DFT results

* AgCuAl [P3m1]: DFT (LDA) volume 14.2 Å³/atom
* GeSi5 [P3m1]: GFN1-xTB (tight binding) volume 22.3 Å³/atom
* Al3InN4 [Cm]: DFT-PBEsol volume 11.6 Å³/atom
* ZrTiSi4 [F222], uniaxially strained by -1.2% along [100]: DFT-PBE volume 15.4 Å³/atom
* Sr2HfTaO6 [I4/m]: MACE-MPA-0 (machine-learned potential) volume 13.6 Å³/atom
* HfZr3W2N6 [P-3m1]: DFT-PBEsol volume 11.2 Å³/atom
* NbW2MoS8 [P3m1], (0001) in-plane biaxial strain of +2%: PBE+D3(BJ) volume 18.2 Å³/atom
* NaBrF [I4/mmm]: PET-MAD-S 1.6 (machine-learned potential) volume 19.3 Å³/atom
* La2In [P63/mmc], (0001) in-plane biaxial strain of +3%: MACE-MPA-0 (machine-learned potential) volume 33.9 Å³/atom
* B2NP [R3m], -2% biaxial strain in the (0001) plane: DFT (LDA) volume 8.3 Å³/atom
* Ti3NbCo8 [R3m], (11-20) in-plane biaxial strain of -3%: MACE-MPA-0 (machine-learned potential) volume 12.2 Å³/atom
* CrTiCN [Cm]: DFT-PBEsol volume 9.0 Å³/atom